First-principles data

Crystal & System & Method & Remark & Ru 3d5/2 core-level shift with respect to the substrate line [eV] \\
\hline
pristine RuAl (110) facet & surface Ru atom (bonded to 6 Al and 4 Ru, and to C and O of the adsorbate; 0.1 Å above the adsorbate-free surface's top heavy atom) beside reacted HCOOH (split into CHO2 (on Al and Ru) and H (on Ru)), coverage 1.00 per nm² & RPBE ΔSCF on r2SCAN+rVV10 geometries & its lab check passed, but had no case like this; other products may be lower & 0.06 \\